Computed values

SOGGA gives HgTl2PbBr4 in C2/m (-1.5% biaxial strain in the (010) plane) a calculated energy gap of 1.8 eV.

r2SCANh gives cubic GaNbO4 in #216 (+0.75% [110] uniaxial strain) a calculated energy gap of 6.4 eV.